Calculated properties

* Al5 Cu2 [R-3m], under biaxial strain of -1.6% in the (0001) plane: DFT-r2SCAN unit cell dimension a 2.733 Å, c lattice constant 45.84 Å, density ρ 4.403 g/cm^3, average nearest-neighbour interatomic distance 2.627 Å, minimum first-shell distance around Cu 2.583 Å, longest Cu–X distance (X = first-shell neighbor) 2.733 Å
* Ag2 Hg1 Pb1 S2 Te2 [Aem2]: MS0 calculated energy gap 0.00 eV